Calculated properties

r2SCAN ΔSCF predicts that an O atom (neighbours Ga at 1.89 Å (which has 4 O), In at 2.15 Å (6 O), In at 2.30 Å (5 O), In at 2.37 Å (4 O); 2.45 Å from the defect) at interstitial H (charge -1; as H on metal; nearest metals In at 1.9 Å, In at 1.9 Å, Zn at 2.9 Å, Ga at 3.1 Å and Zn at 3.7 Å) in amorphous InGaZnO4 cooled from the melt at 270 K/ps (remark: not checked against measurements; a learned potential made the glass; usually not the lowest form at this charge; without the cell's charged background, about 0.2 eV higher per unit of positive charge) has a core-level O 1s binding-energy shift (relative to its element's mean in the defect-free film) of -0.32 eV.